compound & symmetry & case & method & remark & surface energy [J/m²] \\
\hline
Mg2Si2As3P & C2, #5 & (11-1) slab & r²SCAN & - & 0.77 \\
Be8Cd8Sn16BiP31 & P1, #1 & (011) slab & r²SCAN & - & 0.75 \\
TaGa3 & I4/mmm, #139 & (001) slab & LDA & - & 1.54 \\
Ta5Mo & P4/mmm, #123 & (102) slab & r2SCAN+rVV10 & - & 3.14 \\
Fe14CoGa & Cmmm, #65 & (110) slab & r²SCAN & - & 2.48 \\
ScSb15Br48 & Cm, #8 & (130) slab & r2SCAN+rVV10 & perhaps lowered by a distortion & 0.17 \\
BaCuSeF & P4/nmm, #129 & (112) slab & r2SCAN+rVV10 & - & 0.66 \\
Ni2GaGe3 & R3m & (0001) surface, no spin & r²SCAN & - & 0.82 \\
ThFe3Al2 & Cmmm, #65 & (201) slab & r²SCAN & - & 1.71 \\
Fe5Co4 & I4/mmm, #139 & (110) slab & r²SCAN & - & 2.68 \\
MgHg2CdTe4 & I-42m, #121 & (001) slab, a different cut & r2SCAN+rVV10 & - & 0.89 \\
ZrNb5C4 & C2/m, #12 & (100) slab & r²SCAN & - & 2.11 \\
CdBe2Se3 & Fdd2, #43 & (010) slab & r²SCAN & - & 0.40 \\
SnGeS2 & Pmc21, #26 & (010) slab & r²SCAN & - & 0.21 \\
Ca2ZnAs2 & Ibam, #72 & (211) slab & r²SCAN & - & 0.70 \\
LaNiSb & P63/mmc & (10-13) surface, no spin & r²SCAN & - & 0.99 \\
Co15B16As & Cm, #8 & (021) slab & r²SCAN & - & 1.51 \\
NaGeP & P63mc, #186 & (0001) slab & r2SCAN+rVV10 & - & 0.65 \\
MgZn3S4 & P-43m, #215 & (100) slab & r²SCAN & - & 0.75 \\
W2N3 & Cm, #8 & (011) slab & r2SCAN+rVV10 & - & 2.74 \\
ZrTi2Ga5 & I4/mmm, #139 & (101) slab & r2SCAN+rVV10 & - & 1.76 \\
LaZn2PN4 & I-42m, #121 & (001) slab & r²SCAN & - & 1.70 \\
Fe5Ni2ZnSb16 & P2/m, #10 & (10-2) slab & r²SCAN & - & 0.86 \\
ScAuGe & P63mc, #186 & (11-23) slab & PBEsol & - & 1.44 \\